Computed values

amorphous SiO₂ surface model (OH coverage = 4.1 nm⁻²), band of the Mo-Cl stretch of Cl bonded to Mo (mixed with the Mo-O stretch of OH bonded to Mo and Si; 2 modes per cell) at the reacting site before the step O-H* + O-MoCl4* → (O)2MoCl3* + HCl (earlier: MoCl5 binds at O-H and loses Cl as HCl), cell area 1.5 nm² by DFT (PBEsol) (remark: one small patch, and a learned potential made the glass) => ⟨d⟩ of the stretching bonds 2.235 Å